Simulation summary

r2SCAN gives the (001) surface of CdO (space group Fm-3m) (9.4 Å film) a VBM depth below vacuum of 4.98 eV.
PBEsol gives the (11-20) surface of GaAl2As3 (space group P3m1) (6.0 Å film) a VBM depth below vacuum of 5.26 eV.
PBEsol+D3 predicts that the (100) surface plane of Mg₂SnO₄ (space group Pbam) (t_film = 13.0 Å) has a VBM depth below vacuum of 6.41 eV.
r2SCAN predicts that the (001) surface plane of Li₂HOI (space group Pnma) (t_film = 9.7 Å) has a VBM depth below vacuum of 6.02 eV.
r2SCAN predicts that the (100) surface plane of BSbO₄ (space group I4̄) (t_film = 4.8 Å) has a VBM depth below vacuum of 6.57 eV.
HSE06 gives the (0001) surface plane of β-Si₃N₄ (t_film = 5.8 Å) a VBM depth below vacuum of 7.03 eV.
PBE gives the (100) surface of GeSc2Se2Te2 (space group Imm2) (8.4 Å film) a VBM depth below vacuum of 4.63 eV.
PBE gives the (112̄0) surface plane of ScGaAlN₃ (space group P3m1) (t_film = 9.7 Å) a VBM depth below vacuum of 4.54 eV.